DFT results

Compound & Symmetry & Case & Functional & Result & experimental value \\
\hline
Al3 Rh4 Ti1 & No. 123 & - & r2SCAN & density 8.24 g/cm³; energy above competing phases 11 meV/atom; cohesive energy 5.76 eV/atom; states at Fermi level 0.51 per eV per atom & - \\
B1 Hf6 Ni2 & No. 189 & no spin & r2SCAN & density 12.74 g/cm³; cohesive energy 6.22 eV/atom; states at Fermi level 0.915 per eV per atom & - \\
Hf3 P4 & No. 6 & - & r2SCAN+rVV10 & density 9.02 g/cm³; energy above competing phases 65 meV/atom; cohesive energy 6.11 eV/atom; states at Fermi level 0.23 per eV per atom & - \\
In & No. 166 & - & r2SCAN & density 7.02 g/cm³; cohesive energy 2.40 eV/atom; states at Fermi level 0.395 per eV per atom & In (I4/mmm): cohesive energy = 58 kcal/mol (298 K); In (face-centred tetragonal, I4/mmm): density = 7.3 g/cm³ (293 K) \\
Ba1 Cu4 O5 & No. 12 & - & r2SCAN & density 6.03 g/cm³; cohesive energy 4.37 eV/atom; states at Fermi level 0.045 per eV per atom & - \\
Fe2TiGa & Fm-3m & - & r2SCAN & density 7.86 g/cm³; cohesive energy 4.38 eV/atom & - \\
Ag3 Bi3 Ga1 Sc1 & No. 6 & - & r2SCAN+rVV10 & density 9.52 g/cm³; energy above competing phases 69 meV/atom; cohesive energy 3.21 eV/atom; states at Fermi level 0.35 per eV per atom & - \\
Al2 Cu1 P5 Sn2 & No. 5 & - & r2SCAN+rVV10 & density 3.93 g/cm³; energy above competing phases 14 meV/atom; cohesive energy 3.98 eV/atom & - \\
CuMgO2 & C2 & - & r2SCAN & density 5.19 g/cm³; cohesive energy 4.64 eV/atom & - \\
Mo1 N1 O7 Se1 & No. 4 & - & r2SCAN+rVV10 & density 3.67 g/cm³; energy above competing phases 25 meV/atom; cohesive energy 4.45 eV/atom & - \\
Zr3CoZn & P4/mmm & - & r2SCAN & density 7.07 g/cm³; energy above competing phases 14 meV/atom; cohesive energy 4.90 eV/atom; states at Fermi level 0.60 per eV per atom & - \\
LiMn5Te6 & P-31m & - & r2SCAN & density 6.01 g/cm³; energy above competing phases 50 meV/atom; cohesive energy 3.22 eV/atom; states at Fermi level 0.47 per eV per atom & - \\
rutile IrO₂ & - & - & PBEsol & density 11.81 g/cm³; energy above competing phases -191 meV/atom; states at Fermi level 0.46 per eV per atom & density = 11.7 g/cm³ (tetragonal, 298 K) \\
C1 Mn2 N3 & No. 115 & - & r2SCAN+rVV10 & density 3.68 g/cm³; energy above competing phases 137 meV/atom; cohesive energy 5.15 eV/atom; states at Fermi level 0.21 per eV per atom & - \\
Ge2 Mo1 O7 & No. 4 & - & r2SCAN+rVV10 & density 5.64 g/cm³; energy above competing phases 39 meV/atom; cohesive energy 5.35 eV/atom & - \\
Ge3 Ti1 & No. 2 & - & r2SCAN & density 6.27 g/cm³; energy above competing phases 109 meV/atom; cohesive energy 4.30 eV/atom; states at Fermi level 0.33 per eV per atom & - \\